Computed values

Mo in place of one Si atom in the top plane of the Ru/Si-terminated CsCl-type RuSi(110) surface by BEEF-vdW on rescaled rev-vdW-DF2 geometries (remark: the same calculation in rev-vdW-DF2 missed its lab check on pure metals) -> Mo_Si defect formation energy with chemical potentials from solid Mo and solid Si 1.84 eV, ΔE_seg (this site minus the equivalent site at 4.2 Å depth) -0.35 eV
single nitrogen solute atom on a substitutional site 0.3 Å below the (10-11) surface of ruthenium, N relaxes off the site by r2SCAN+rVV10 on rescaled rev-vdW-DF2 geometries (remark: the same calculation in rev-vdW-DF2 missed its lab check on pure metals) -> ΔE for host + NH3(g) → host with N in place of one Ru + 3/2 H2(g) + Ru(s) 1.27 eV, ΔE_seg (this site minus the equivalent site at 4.4 Å depth) -3.00 eV
single As-for-Ni substitution 0.5 Å under the mixed Ni–Si termination of NiSi(111), axes b < a < c, As relaxes off the site by RPBE on rescaled rev-vdW-DF2 geometries (remark: the same calculation in rev-vdW-DF2 missed its lab check on pure metals) -> formation energy of substitutional As on the Ni site relative to AsH3(g) − 3/2 H2(g) and ferromagnetic Ni(s) 0.31 eV
H_Ir in IrAl(110) (Al/Ir-terminated, site depth 2.3 Å), H sits at the side of the vacancy, whose formation is included by BEEF-vdW on rescaled rev-vdW-DF2 geometries (remark: the same calculation in rev-vdW-DF2 missed its lab check on pure metals) -> substitution energy (H taken from gaseous ½ H2, Ir returned to solid Ir) 1.89 eV, ΔE_seg (this site minus the equivalent site at 4.4 Å depth) -0.32 eV
I in place of one Ti atom in the top plane of the Si/Ti-terminated C54-TiSi2(131) surface, axes a < b < c, I relaxes off the site by rev-vdW-DF2 (remark: this method missed its lab check on pure metals; metastable, as the impurity lies lower away from the site) -> E_sub (I from HI(g) − ½H2(g), Ti to Ti(s)) 0.04 eV
Ir-for-Ti substitution in amorphous TiN, mean over sites by PBEsol on r2SCAN geometries (remark: not checked against measurements; a learned potential made the glass) -> site-substitution energy against elemental bulk Ir and Ti 3.68 eV
single indium solute atom on a substitutional site 1.9 Å below the (100) surface of palladium by RPBE on rescaled rev-vdW-DF2 geometries (remark: the same calculation in rev-vdW-DF2 missed its lab check on pure metals) -> ΔE for host + InH3(g) → host with In in place of one Pd + 3/2 H2(g) + Pd(s) -3.67 eV, ΔE_seg (this site minus the equivalent site at 3.9 Å depth) -0.10 eV
Ag in place of one Ir atom 0.8 Å below the Si-terminated IrSi(011) surface, axes b < a < c by rev-vdW-DF2 (remark: this method missed its lab check on pure metals) -> Ag_Ir defect formation energy with chemical potentials from solid Ag and solid Ir 0.77 eV, ΔE_seg (this site minus the equivalent site at 3.5 Å depth) -0.52 eV
C-doped stepped Ir(211) (one dopant atom on the Ir site 0.7 Å below the surface), C relaxes off the site by RPBE on rescaled rev-vdW-DF2 geometries (remark: the same calculation in rev-vdW-DF2 missed its lab check on pure metals; metastable, as a structure with a displaced host atom lies over 1 eV lower) -> E_sub (C from CH4(g) − 2 H2(g), Ir to Ir(s)) 3.56 eV, ΔE_seg (this site minus the equivalent site at 4.6 Å depth) -0.76 eV
Pt_Si in CoSi(100) (Co/Si-terminated, site depth 3.0 Å) by RPBE on rescaled rev-vdW-DF2 geometries (remark: the same calculation in rev-vdW-DF2 missed its lab check on pure metals; the clean slab may be magnetic) -> Pt_Si defect formation energy with chemical potentials from solid Pt and solid Si 1.98 eV
Rh_Sc in Al3Sc(111) (Al/Sc-terminated, site depth 2.6 Å) by rev-vdW-DF2 (remark: this method missed its lab check on pure metals) -> Rh_Sc defect formation energy with chemical potentials from solid Rh and solid Sc 0.45 eV, ΔE_seg (this site minus the equivalent site at 4.9 Å depth) -0.58 eV
In substituting for one Al atom in the outermost atomic layer of Al-terminated Al3Ti(110) by r2SCAN+rVV10 on rescaled rev-vdW-DF2 geometries (remark: the same calculation in rev-vdW-DF2 missed its lab check on pure metals) -> ΔE for host + InH3(g) → host with In in place of one Al + 3/2 H2(g) + Al(s) -2.13 eV, ΔE_seg (this site minus the equivalent site at 5.4 Å depth) -0.80 eV
Mg substituting for one Si atom at a depth of 4.5 Å in Si-terminated CoSi2(111) by RPBE on rescaled rev-vdW-DF2 geometries (remark: the same calculation in rev-vdW-DF2 missed its lab check on pure metals; the thin clean slab is slightly more stable with its upper planes slid) -> Mg_Si defect formation energy with chemical potentials from solid Mg and solid Si 1.25 eV, ΔE_seg (this site minus the equivalent site at 6.1 Å depth) 0.02 eV
W-for-Ta substitution in amorphous Ta2N, mean over sites by DFT (r2SCAN) (remark: not checked against measurements; a learned potential made the glass) -> site-substitution energy against elemental bulk W and Ta 1.14 eV
RuAl(100) slab with one Ir atom substituted at the Ru site 4.3 Å below its Al-terminated surface by rev-vdW-DF2 (remark: this method missed its lab check on pure metals; run without spin, though it may be magnetic) -> Ir_Ru defect formation energy with chemical potentials from solid Ir and solid Ru -0.86 eV
substitutional Ag atom in the top layer of Pt(111) by r2SCAN+rVV10 on rescaled rev-vdW-DF2 geometries (remark: the same calculation in rev-vdW-DF2 missed its lab check on pure metals) -> Ag_Pt defect formation energy with chemical potentials from solid Ag and solid Pt -0.30 eV, ΔE_seg (this site minus the equivalent site at 4.6 Å depth) -0.34 eV